PBEsol predicts that AlGa2Si3P3 [Cm] has an orientationally averaged effective hole mass (harmonic average) of 0.285 m_0, a GH of 53.19 GPa, an E_VRH of 132.5 GPa, a highest Γ-point phonon frequency of the simulation cell of 498.5 cm-1, a mixing energy relative to AlSiP and GaSiP in the R3m structure of 1.479 meV per atom and a Poisson's ratio νH in the Hill approximation of 0.246.
r2SCAN predicts that a Mg_Ru center in B2 TiRu (1 in 16) has a mean density of states in a window of roughly ±0.4 eV centred on EF of 0.303 states/eV per atom.
r2SCAN predicts that RhCuAl [Fmmm] has an atomic volume of 16 Å^3/atom.
r²SCAN+SOC gives Ir8ZnSn15 [F-43m] a mean density of states in a window of roughly ±0.4 eV centred on EF of 0.431 states/eV per atom.
AM05 gives Ta10CuPd [P-1] (remark: doubtful: it includes the strain energy of another functional's geometry) a mixing energy relative to Ta5Cu and Ta5Pd in the C2/m structure of 5.641 meV per atom.
optB88-vdW predicts that FeCo8Ni3 [P-31m] has a net magnetization of 1.4 μB/atom.
HISS gives Mg3TiRh4 [P4/mmm] a mean density of states in a window of roughly ±0.4 eV centred on EF of 0.298 states/eV per atom.
r²SCAN+SOC predicts that a neutral Ti_Ge center in Ti3Ge [Pm-3n] (32-atom cell, Ge-rich) has a formation enthalpy of 2.5 eV.
TM predicts that a Cl_C center in Al4CO4 [Cmc21] (1 in 4) has a total magnetic moment per cell of 0.999 μ_B and a maximum spin magnetic moment on a single atom of 0.088 μ_B.
BEEF-vdW gives La4SOSe4 [Amm2] a photon energy at which the absorption coefficient reaches 10 μm⁻¹ of 2.345 eV, a R(589 nm) of 29.71 %, a refractive index n (λ = 589 nm) of 3.379, an Im(ñ) at 589 nm of 0.232, a refractive index n (λ = 193 nm) of 1.905 and an Im(ñ) at 193 nm of 1.993.
LDA predicts that MgIrSn [P4/nmm] has a mean density of states in a window of roughly ±0.4 eV centred on EF of 0.375 states/eV per atom.
vdW-DF2 gives a Na_K center in KInP [C2/m] (1 in 12) a computed width of the largest electronic gap close to EF of 0.484 eV and a computed HOMO-LUMO gap of 0.484 eV.
PBEsol predicts that a neutral Zn_Zr center in Zr4ZnGa [P4/mcc] (24-atom cell) (remark: doubtful: the average over energy may be far from the value at the Fermi level itself, and can even change the other way) has a mean density of states in a window of roughly ±0.4 eV centred on EF of 1.028 states/eV per atom.
HISS predicts that a Ba_Ra center in Ra2YOsO6 [Fm-3m] (1 in 8) (remark: not the ground state) has a computed width of the largest electronic gap close to EF of 2.736 eV, a computed HOMO-LUMO gap of 2.736 eV, a total magnetic moment per cell of 12 μ_B and a maximum spin magnetic moment on a single atom of 1.751 μ_B.
r2SCAN gives a neutral Te_i center in ordered MoS1.75Te0.25 [Cm] (24-atom cell, from the pure elements) (remark: doubtful: it includes the strain energy of another functional's geometry) a formation enthalpy of 3.3 eV.
LDA gives YB6 [Pm-3m] a computed energy band gap of 0.0 eV.
vdW-DF2 gives MnFe2Pt8 [C2/m] a mean density of states in a window of roughly ±0.4 eV centred on EF of 1.022 states/eV per atom, a spin polarization near the Fermi level of -7.24 % and a maximum spin magnetic moment on a single atom of 3.606 μ_B.
optB86b-vdW+SOC predicts that a (11-20)-oriented surface of U2AsN2 [P-3m1] (5.7 Å film) (remark: doubtful: it includes the strain energy of another functional's geometry) has a γ_surf of 1.8 J/m².
optPBE-vdW gives Ni substituting for As in Sc4AsTe3 [Cmmm] (1 in 4) a mean density of states in a window of roughly ±0.4 eV centred on EF of 0.583 states/eV per atom.
PBEsol predicts that a Pd_Au center in ZrAuGe2 [P4/mmm] (1 in 8) has a substitution energy of -0.7 eV.
PBEsol+DMFT gives NiAsO4 [I41md] a largest long-lived d-shell local moment in the paramagnetic state of 0.808 μ_B, a maximum instantaneous local moment of a d shell of 1.402 μ_B and a quasiparticle mass enhancement of 3.109.
OFR2 gives Nb3MoCu2Al6 [P3m1] a mean density of states in a window of roughly ±0.4 eV centred on EF of 0.336 states/eV per atom.
PBEsol predicts that RbAgCl3 [C2/c] has a GH of 5.69 GPa, an E_VRH of 14.89 GPa, a Poisson's ratio νH in the Hill approximation of 0.309, an aggregate compressional wave velocity VP of 2.490 km s⁻¹, a transverse elastic wave velocity in the polycrystal of 1.309 km s⁻¹ and an elastic Debye temperature θD of 140.3 K.
PBEsol gives Ni2InGa2 [P-3m1] an atomic volume of 15 Å^3/atom.